Compound  Symmetry  System  Functional  Remark  Result
cubic indium monophosphide  F-43m  +1.5% biaxial strain in (111), no Poisson relaxation  PET-OMAD-S (machine-learned potential)  -  strain energy 5.486 meV per atom; mean in-plane stress (negative in compression) 2.238 GPa
tetragonal magnesium tin phosphide (MgSnP)  P4/nmm  -  r2SCAN+D3(BJ)  doubtful: it includes the strain energy of another functional's geometry  formation energy from the elements -0.3 eV atom⁻¹